Computed values

At the r2SCAN+D3(BJ) level, a (100) slab of RbMgSb (P4/nmm, no. 129) (12.1 Å slab) shows a CBM depth below vacuum of 2.3 eV.
At the DFT (LDA) level, a sheet of TiSnS3Se (Pm) (2 layers) (remark: doubtful) shows a CBM depth below vacuum of 5.9 eV.
At the HSE12 level, a slab model of the (100) surface of Rb2NiSb2 (~7 Å thick, indexed on the ordered crystal's axes, outermost Sb replaced by P) shows a CBM depth below vacuum of 0.8 eV.
According to rev-vdW-DF2, a (100) slab of BeCd2SeTe2 (I-4m2, no. 119) (4.2 Å slab) has a CBM depth below vacuum of 3.7 eV.
At the DFT-HSE06 level, the (010) surface of Ca6SeTe5 (C2/m) (13.2 Å film) shows a CBM depth below vacuum of 2.7 eV.
According to DFT-r2SCAN, a (010) slab of Y2Cu2O5 (C2/m, no. 12) (3.9 Å slab) has a CBM depth below vacuum of 4.5 eV.
At the GAM level, a (010) slab of MgGa2GeO6 (C2/c, no. 15) (10.4 Å slab) shows a CBM depth below vacuum of 5.3 eV.
At the DFT-r2SCAN level, a (001) slab of Na2Cu2ZrS4 (C2/m, no. 12) (13.0 Å slab) shows a CBM depth below vacuum of 2.5 eV.